Calculated properties

At the PBEsol level, TaSiAs (space group P4/nmm) shows a density of states within about 0.2 eV of the Fermi energy of 0.243 states/eV per atom, a G_VRH of 111.1 GPa, a VRH Young's modulus of 275.0 GPa, a C11 of 297.0 GPa, a C12 of 119.6 GPa and a C13 of 96.37 GPa.

At the r²SCAN level, the lanthanum iridium silicide LaIrSi3 (space group I4mm, #107) (+1% biaxial strain in the (001) plane) shows a density of states within about 0.2 eV of the Fermi energy of 0.313 states/eV per atom, a strain-induced change in total energy of 2.615 meV atom⁻¹ and a mean biaxial stress (tension positive) of 2.264 GPa.

At the PBEsol level, ScP (space group Fm-3m) (on the lattice of ScAs) shows a density of states within about 0.2 eV of the Fermi energy of 0.131 states/eV per atom.

At the PBE level, the cadmium carbide Cd2C (space group Fm-3m, #225) shows a density of states within about 0.2 eV of the Fermi energy of 0.118 states/eV per atom.

According to r²SCAN, the Al-Nb-Ru compound AlNbRu2 (space group P4/mmm, #123) has a density of states within about 0.2 eV of the Fermi energy of 0.268 states/eV per atom, a mean carrier speed at the Fermi energy of 4.791 10⁵ m/s, an isotropically averaged Drude plasma energy of 3.965 eV, a free-carrier plasma energy in the ab plane of 4.441 eV, an unscreened plasma frequency along c of 2.780 eV and a (ρλ)_avg over directions of 20.36 10⁻¹⁶ Ω m².

According to PBEsol, the Ti-Ga compound TiGa3 (space group P4/mmm, #123) has a density of states within about 0.2 eV of the Fermi energy of 0.653 states/eV per atom, a mean carrier speed at the Fermi energy of 4.583 10⁵ m/s, an isotropically averaged Drude plasma energy of 5.299 eV, a free-carrier plasma energy in the ab plane of 5.445 eV, an unscreened plasma frequency along c of 4.993 eV and a (ρλ)_avg over directions of 10.03 10⁻¹⁶ Ω m².

According to PBE, the W-Nb-Mo compound WNbMo2 (space group Fm-3m, #225) (on the lattice of TaNbMo2) (remark: doubtful) has a density of states within about 0.2 eV of the Fermi energy of 0.466 states/eV per atom.

At the optB88-vdW level, the molybdenum titanium carbide MoTiC2 (space group R-3m, #166) shows a density of states within about 0.2 eV of the Fermi energy of 0.342 states/eV per atom and a mean carrier speed at the Fermi energy of 5.108 10⁵ m/s.

According to revPBE, TiNbCN (space group P4/mmm, #123) has a density of states within about 0.2 eV of the Fermi energy of 0.380 states/eV per atom and a mean carrier speed at the Fermi energy of 7.187 10⁵ m/s.

According to PBE, copper (-0.75% biaxial strain in the (001) plane) has a density of states within about 0.2 eV of the Fermi energy of 0.303 states/eV per atom, a mean carrier speed at the Fermi energy of 10.92 10⁵ m/s, an isotropically averaged Drude plasma energy of 8.957 eV, a free-carrier plasma energy in the ab plane of 8.955 eV, an unscreened plasma frequency along c of 8.962 eV and a (ρλ)_avg over directions of 6.733 10⁻¹⁶ Ω m². In the lab, unstrained Cu (Fm-3m) shows a plasma energy of 8.4 eV (300 K, infrared Drude fit), a plasma energy of 9.3 eV (bulk, Drude parameter) and a plasma energy of 9.3 eV (bulk).

According to WC, VSi3 (space group I4/mmm) has a density of states within about 0.2 eV of the Fermi energy of 0.760 states/eV per atom.

At the optB86b-vdW level, B2 IrAl (-0.5% biaxial strain in the (001) plane) (remark: doubtful) shows a density of states within about 0.2 eV of the Fermi energy of 0.261 states/eV per atom and a mean carrier speed at the Fermi energy of 3.733 10⁵ m/s.

At the LDA level, C54 titanium disilicide (space group Fddd, #70) (at 12 GPa) shows a density of states within about 0.2 eV of the Fermi energy of 0.343 states/eV per atom.

At the WC level, Hf3MoAl2N2 (space group P3m1) shows a density of states within about 0.2 eV of the Fermi energy of 0.334 states/eV per atom.

According to LDA, V3Sb (space group Pm-3n) (on the lattice of Nb3Sb) (remark: doubtful) has a density of states within about 0.2 eV of the Fermi energy of 0.854 states/eV per atom.

According to optB88-vdW, IrAl3 (space group P63/mmc) (-3% biaxial strain in the (0001) plane) has a density of states within about 0.2 eV of the Fermi energy of 0.227 states/eV per atom.

At the r²SCAN level, the lanthanum ruthenium silicide LaRu2Si2 (space group I4/mmm, #139) shows a density of states within about 0.2 eV of the Fermi energy of 0.390 states/eV per atom, an isotropically averaged Drude plasma energy of 4.173 eV, a free-carrier plasma energy in the ab plane of 3.369 eV, an unscreened plasma frequency along c of 5.434 eV, a (ρλ)_avg over directions of 17.05 10⁻¹⁶ Ω m² and a basal-plane ρλ of 25.41 10⁻¹⁶ Ω m².

At the r²SCAN level, rutile rhodium dioxide shows a density of states within about 0.2 eV of the Fermi energy of 0.592 states/eV per atom.

According to WC, AuGa2 (space group Fm-3m) (-2.4% uniaxial strain along [001]) has a density of states within about 0.2 eV of the Fermi energy of 0.309 states/eV per atom, a mean carrier speed at the Fermi energy of 11.26 10⁵ m/s, a strain-induced change in total energy of 1.339 meV atom⁻¹ and a uniaxial normal stress (compression negative) of -0.998 GPa.

According to PBE, epsilon-dititanium nitride (+3.6% biaxial strain in the (001) plane) has a density of states within about 0.2 eV of the Fermi energy of 0.519 states/eV per atom, a strain-induced change in total energy of 39.94 meV atom⁻¹ and a mean biaxial stress (tension positive) of 13.47 GPa.

According to PBEsol, the Rh-Ga compound RhGa3 (space group Pm-3m, #221) has a density of states within about 0.2 eV of the Fermi energy of 0.554 states/eV per atom.

According to r²SCAN, CaAl2Ga2 (space group P-3m1) has a density of states within about 0.2 eV of the Fermi energy of 0.416 states/eV per atom, an isotropically averaged Drude plasma energy of 5.007 eV, a free-carrier plasma energy in the ab plane of 5.561 eV, an unscreened plasma frequency along c of 3.655 eV, a (ρλ)_avg over directions of 15.06 10⁻¹⁶ Ω m² and a basal-plane ρλ of 12.27 10⁻¹⁶ Ω m².

At the PBEsol level, the strontium rhodium phosphide SrRh2P2 (space group I4/mmm, #139) shows a density of states within about 0.2 eV of the Fermi energy of 0.584 states/eV per atom, a G_VRH of 43.44 GPa, a VRH Young's modulus of 113.2 GPa, a C11 of 200.1 GPa, a C12 of 83.84 GPa and a C13 of 65.68 GPa.

At the r²SCAN level, hcp yttrium (space group P63/mmc, #194) shows a density of states within about 0.2 eV of the Fermi energy of 1.868 states/eV per atom, a G_VRH of 24.80 GPa, a VRH Young's modulus of 61.80 GPa, a C11 of 77.33 GPa, a C12 of 28.58 GPa and a C13 of 19.54 GPa. When it is measured, the shear modulus is 25.4 GPa (hcp), the Young's modulus is 63.5 GPa (hexagonal), the C11 is 77.9 GPa (hcp, single crystal, 300 K), the C12 is 28.5 GPa (single crystal, 300 K) and the C13 is 21 GPa (hcp, single crystal, 350 K).